First-principles data

r²SCAN run on Li2FePd3 (Cmmm, #65) finished: mass per unit volume = 8.07 g/cm³, decomposition energy ΔE_d (compound minus competing phases) = -1 meV atom⁻¹, cohesive energy of the solid = 3.68 eV atom⁻¹, density of states at the Fermi level = 0.30 per eV per atom
r²SCAN run on ZnInAlO4 (Imma, #74) finished: volume per atom = 11 Å³ per atom
r²SCAN, against HSE06's band edges run on Mg8ZnN6 (P63/mcm), Ag on Mg's site finished: donor CTL below the CB minimum = 1.52 eV, E_A − E_V = 1.50 eV, deepest defect transition level, from the nearer of the VBM and CBM = 0.68 eV
GGA-PBEsol run on CaScSb (I4/mmm, #139) finished: volume per atom = 27 Å³ per atom
r²SCAN+rVV10 run on ScBr (scandium monobromide) (R-3m, #166) finished: volume per atom = 26 Å³ per atom
r²SCAN+rVV10 run on InAsS (P21/m, #11) finished: E_f = -0.5 eV atom⁻¹
r²SCAN+rVV10 run on Li2AgSn2 (I41/amd, #141), (1 0 3)-oriented surface finished: surface energy γ = 0.8 J/m^2
r²SCAN+rVV10 run on BiNb3Te3 (P63/m, #176) finished: mass per unit volume = 7.84 g/cm³, decomposition energy ΔE_d (compound minus competing phases) = 54 meV atom⁻¹, cohesive energy of the solid = 4.72 eV atom⁻¹, density of states at the Fermi level = 0.36 per eV per atom
r²SCAN run on ZrPt2Cu (P4/mmm), (211) surface finished: surface energy γ = 1.5 J/m^2
HSE06, as a correction to r²SCAN+rVV10 run on CdBe4Te5 (I-4m2, #119), (1110)-oriented surface finished: ionization energy I from DFT-HSE06 = 5.32 eV, EA (HSE06, most stable surface) = 2.99 eV
the study of adsorption in HSE06+D4 (starting from r²SCAN+rVV10's structures) run on CuPtSbS2 (Cmc21, #36), (0 1 0)-oriented surface, slab: large finished: H2O adsorption energy (HSE06+D4) = -0.54 eV
r²SCAN run on Ti8Sb (I4/mmm, #139) finished: mass per unit volume = 5.29 g/cm³, decomposition energy ΔE_d (compound minus competing phases) = 45 meV atom⁻¹, cohesive energy of the solid = 4.60 eV atom⁻¹, density of states at the Fermi level = 1.11 per eV per atom